crystal	space group	system	method	remark	result
a free-standing (011) film of 8 cation layers cut from polar orthorhombic (Pca21) HfO2	-	polar axis c, with 1 × (F⁻ added on the positive face and H⁺ added on the negative face) per 37 Å² cell	LDA on r²SCAN+rVV10 geometries	not checked against measurements; rough, as the bare film leaves this phase	HF adsorption energy per pair of charges placed on the faces, relative to the clean slab (negative if exothermic) -1.951 eV
InGaZnO4 in a low-density amorphous state at 4.75 g/cm³	-	Zn atom (neighbours O at 1.84, 1.87 and 1.94 Å; nearest metal Ga at 2.71 Å; 2.36 Å from the defect) at an O vacancy (charge +2; the missing O was bonded to 1 In, 1 Ga and 1 Zn; nearest metals In at 2.3 Å, Zn at 2.4 Å, Ga at 2.7 Å, Zn at 2.9 Å and Zn at 3.5 Å)	r²SCAN ΔSCF	not checked against measurements; a learned potential made the glass; includes a lasting rearrangement of the glass; without the cell's charged background, about 0.2 eV higher per unit of positive charge	Zn 2p XPS binding energy shift vs. the mean over Zn atoms in the defect-free film 0.66 eV
gaseous PdOF⁻	-	triplet, anion of: fluorooxopalladium	ωB97X-D3(BJ)	-	distance between the palladium and oxygen atoms 1.782 angstrom; distance between the palladium and fluorine atoms 1.978 angstrom; F–Pd–O interatomic angle 180 deg
CuI adsorbed on Al-terminated θ-CuAl2(001) precovered with 10.9 Al per nm²	-	1.46 nm² cell	RPBE//rev-vdW-DF2	the same calculation in rev-vdW-DF2 missed its lab check on clean surfaces; an adsorbed state may be short-lived; it may split as it lands	E_ads (negative if bound) -2.98 eV; shift in adsorption energy vs. the clean surface (positive if weaker) -0.43 eV
α-quartz SiO2(0001) with 9.7 geminal silanols per nm²	-	ordered monolayer of the silanetriol C11H24O3Si (O-H* + R-Si(OH)3 → O-Si(OH)2R* + H2O, R = undec-10-enyl), 3.25 molecules per nm², 2 per cell	r²SCAN+rVV10 on rev-vdW-DF2 geometries	not checked against measurements; the silanes aren't cross-linked; includes a rearrangement of the surface	per-molecule reaction energy ΔEr (from the uncoated surface and gaseous reactant, ΔEr < 0 favorable) -1.16 eV
the reaction CHCHO* → HCO* + CH* on Mo(321)	-	-	rev-vdW-DF2	this method missed its lab check	activation energy from the adsorbed reactant 0.91 eV
Co(0001) (clean surface)	-	reaction EtOH → C2H5O* + H* (by C-H scission; EtOH = ethanol), 0.84 nm² cell, gas at 10 Pa	transition-state theory on rev-vdW-DF2//r²SCAN+rVV10	this method missed its lab check on sticking probabilities; assumes that the H is carried off	common logarithm of the net per-site reaction rate in s⁻¹ at 150 °C, competition from other reactions ignored -1.5; common logarithm of the net per-site reaction rate in s⁻¹ at 250 °C, competition from other reactions ignored -1.3; common logarithm of the net per-site reaction rate in s⁻¹ at 350 °C, competition from other reactions ignored -1.1; common logarithm of the net per-site reaction rate in s⁻¹ at 450 °C, competition from other reactions ignored -0.9
D022 Al3V	I4/mmm	D022 structure	PBEsol + Boltzmann transport	the same calculation in r2SCAN missed its lab check	electron mean free path λ along a at 295 K, from the ρλ product and the phonon-limited resistivity 22.6 nm; phonon-limited electron mean free path at 295 K along the c axis, calculated as ρλ divided by the phonon-limited resistivity 20.6 nm; current-weighted electron MFP along a at 295 K 30.3 nm; current-weighted electron MFP along c at 295 K 31.3 nm
fluorinated monoclinic ZrO2(-111), with 18.0 F per nm²	-	top Zr atom (originally bonded to already come out onto the surface, 6.4 Å from its site, and has 6 F) carrying 3 hfac (the surface has 3 F fewer), in a rebuilt form of the surface, 1.33 nm² cell	r²SCAN+rVV10	crowded by its periodic images; the surface has many rebuilt forms, and lower ones may exist; the surface is metastable, as it has a lower form	q_Bader(Zr) 2.83 e; total ligand charge by Bader partitioning -2.01 e; Δz of the Zr atom (positive outward) -0.03 angstrom; d_min(Zr–surface) 2.11 angstrom; number of bonds anchoring the zirconium atom to the surface that remain 3
zinc-blende SeZn	#216	Ni interstitial defect (Ni_i)	r²SCAN with HSE06 band edges	a lower state may be missing; less sure for a partly filled d or f shell; the host's gap may be too narrow	(1+/2+) charge transition level above the VBM 0.39 eV; (1+/2+) charge transition level below the CBM 2.03 eV; (0/1+) charge transition level above the VBM 1.36 eV; (0/1+) charge transition level below the CBM 1.06 eV
sinoite (N2OSi2)	-	Sn replacing Si (Sn_Si)	r²SCAN with HSE06 band edges	-	E_ZPL (hole capture, initial charge -2) 4.47 eV; reorganisation energy λ for hole capture by a centre of charge -2 1.88 eV; average phonon energy for hole capture in charge state -2 47 meV; Huang–Rhys factor (lower bound) for hole capture in the -2 charge state 40.3; classical hole capture barrier from the configuration coordinate diagram (initial charge -2) 0.89 eV; full width at half maximum of the emission band at room temperature for hole capture at charge -2 0.82 eV
Hf(SiH3)3⁺ (rearranged structure) + SiH3⁻ ion-pair channel of electron collisions with Hf(SiH3)4 in the gas phase	-	-	CCSD(T)//ωB97X-D3(BJ)	not checked against measurements	0 K thermochemical threshold energy 7.91 eV
silicon (space group Fd-3m) substitutionally doped with boron to 2.3×10²⁰ atoms/cm³ (0.463 atomic percent)	-	periodic array of neutral dopants, at the undoped r2SCAN lattice, no spin-orbit coupling	TASK on r²SCAN geometries	not checked against measurements	number of mobile holes per impurity atom 1
the reaction CH4* → CH3* + H* on Si-terminated CoSi2(111)	-	-	RPBE//rev-vdW-DF2	the barrier may be too low, as DFT didn't follow the whole path	activation energy from the adsorbed reactant 1.57 eV; apparent activation energy relative to the gas-phase reactant 1.62 eV
4H-CSi	-	B replacing Si (B_Si), 4H polytype, hexagonal (h) Si site, charge -1, no free-carrier scattering, 1e20 defects/cm³, averaged over directions	r²SCAN + T-matrix and Boltzmann transport	this method missed its lab check on dopants that give free carriers; the defect's scattering is probably a little low	lattice thermal conductivity κL at room temperature for a boundary mean free path of 20 nm 28.7 W m-1 K-1; lattice thermal conductivity κL at room temperature for a boundary mean free path of 100 nm 77.3 W m-1 K-1; lattice thermal conductivity κL at room temperature for a boundary mean free path of 1000 nm 188 W m-1 K-1
second transition state in the aqueous cleavage of the Ge-F bond of Ge(OH)3-F by H2O2 (keeping its O-O bond)	-	3 further explicit waters, etchant at 1 mol/L, associative path; at this point: H transfer	ωB97M-V/SMD//B3LYP-D4	-	WBI of the Ge–F bond to the leaving group 0.53; IAO net charge q(Ge) of the central atom 1.77 e; IAO charge on the leaving F -0.63 e
non-crystalline Al2O3 with 7.2 surface OH groups per square nanometer	-	reaction [C8H17S]* + MoO2Cl2 → Cl* + [C8H17S]MoO2Cl at a full inhibitor layer of 1-octanethiol (bound by OctSH + OH* → C8H17S* + H2O; 4.5 per nm²), 1.11 nm² cell	HSE06-D3(BJ)//r²SCAN+rVV10	not checked against measurements; one patch of a glass that a learned potential made; the slab has a lower form	reaction energy with the products still adsorbed, referenced to the separated reactants -1.14 eV; reaction energy including product desorption, relative to the separated reactants 0.17 eV
bare Si(100) p(2×2) surface with tilted dimers	-	C atom (bonded to 3 H and N; one of 2 alike) of intact adsorbed SiMe3(NMe2), coverage 0.85 per nm²	HSE06 ΔSCF on r²SCAN+rVV10 geometries	not checked against measurements	C 1s core-level shift relative to C bonded to 3 H and one N in gas-phase SiMe3(NMe2) -0.05 eV
In-Ga-Zn oxide (amorphous, 1:3:6 metal atomic ratio)	-	O atom (neighbours Ga at 1.84 Å (which has 4 O), Zn at 1.94 Å (5 O), Zn at 2.31 Å (5 O), In at 2.34 Å (6 O)), defect-free, quenched sample 1	LAK ΔSCF on r²SCAN geometries	not checked against measurements; a learned potential made the glass	O 1s XPS binding energy shift vs. the mean over O atoms in the defect-free film -0.08 eV
wurtzite AlN with Mg on 2.08% of the cation sites and O on 2.08% of the anion sites	-	stress-free, one quasi-random Al47MgN47O cell, uniform polarization reversal through the layered hexagonal structure	LDA	the same calculation in r2SCAN+rVV10 missed its lab check; real films switch at far lower fields	Ec,int from the path's maximum slope, forward direction 27.1 MV/cm; intrinsic coercive field from max. dE/dP along the path, backward switching 27.0 MV/cm
clean RuAl(110) surface after uptake of 16.0 H atoms/nm²	-	1.00 nm² cell	r²SCAN+rVV10	r2SCAN+rVV10's magnetism here may be an artefact	no. of broken back bonds (whole cell) 0.0
an isolated pair of neutral Br and W atoms	-	lowest electronic state found, relative to the separate atoms	scalar-relativistic Hartree-Fock	not checked against measurements; lacks spin-orbit coupling, which matters here	interaction potential at an internuclear distance of 1.1 Å 139.5 eV; interaction potential at an internuclear distance of 1.2 Å 92.55 eV; interaction potential at an internuclear distance of 1.3 Å 60.96 eV; interaction potential at an internuclear distance of 1.4 Å 40.06 eV; interaction potential at an internuclear distance of 1.5 Å 26.12 eV; interaction potential at an internuclear distance of 1.6 Å 16.56 eV
W(CO)4(N2)⁻ + CO⁺ ion-pair channel of gas-phase W(CO)5(N2) under electron impact	-	-	B2GP-PLYP-D3(BJ)//ωB97X-D3(BJ)	not checked against measurements	0 K thermochemical threshold energy 14.04 eV
MgCp2 adsorbed on TiN(111), with a full layer of O in the places of the next N, and H on one O in three	-	coverage 1.08 per nm², intact	rev-vdW-DF2	not checked against measurements; an idealized termination	adsorption energy E_ads (negative = exothermic) -0.63 eV
F on O's site in amorphous Ga-Zn oxide (Ga:Zn = 1:5)	-	mean over sites	HSE06 (relaxed in HSE06)	a learned potential made the glass; not checked against measurements; some of its traps are shallow in r2SCAN, and may ionise in a larger cell	(1-/1+) charge transition level below the CBM -0.34 eV
ZrO2:La (6.25 cat%) in the monoclinic P21/c phase with compensating V_O on 1.56% of sites	-	clamped to the polar phase's (111) plane at -3% biaxial strain, in its own lowest orientation, one quasi-random Zr30La2O63 cell	PBEsol	not checked against measurements	calculated energy gap (counting any defect levels) 3.4 eV
gaseous RhF2Cl	-	name: chlorodifluororhodium	ωB97X-D3(BJ)	-	zero-point vibrational energy (ZPVE) 0.143 eV
amorphous In-Zn oxide (In:Zn = 2:1)	-	O atom (bonded to 2 In and 2 Zn; 2.76 Å from the defect) at an O vacancy holding two H (charge 0; as two H on metals; the missing O was bonded to 2 In and 2 Zn; nearest metals In at 2.1 Å, Zn at 2.2 Å, Zn at 2.3 Å, In at 2.3 Å and Zn at 3.3 Å)	LAK on r²SCAN geometries	such values missed their lab check; a learned potential made the glass; the sign means little, as η is near 1	NQCC C_Q for ¹⁷O 1.39 MHz
interstitial H in non-crystalline In-Ga oxide of metal ratio In:Ga = 1:5	-	mean over sites	HSE06	a learned potential made the glass; not checked against measurements	smallest single-jump barrier for the proton to move to another O, charge +1 0.80 eV
neon–palladium neutral-atom pair in isolation	-	lowest electronic state found, head-on collision, by centre-of-mass energy	scalar-relativistic PBE0	not checked against measurements	turning-point distance for a collision energy of 1 eV 1.942 angstrom; turning-point distance for a collision energy of 3 eV 1.689 angstrom; turning-point distance for a collision energy of 10 eV 1.426 angstrom; turning-point distance for a collision energy of 30 eV 1.191 angstrom; turning-point distance for a collision energy of 100 eV 0.929 angstrom; turning-point distance for a collision energy of 300 eV 0.696 angstrom
CHNH(ads) → HCN(ads) + H(ads) on Ti5Si3(0001) with mixed Si/Ti termination	-	-	harmonic transition-state theory on optB88-vdW//rev-vdW-DF2	the same calculation in rev-vdW-DF2 missed its lab check on barriers; its magnetic state may differ from rev-vdW-DF2's; the program warned about an electronic state	log10(k_rev/s⁻¹) at 300 °C, per site at unit coverages -8.3
Pca2₁ HfO2 with 6.25% Al on cation sites, compensated by vacancies on 1.56% of O sites	-	clamped to the polar phase's (001) plane at -2% biaxial strain, in its own lowest orientation, one quasi-random Hf30Al2O63 cell	r2SCAN	not checked against measurements	calculated energy gap (counting any defect levels) 4.3 eV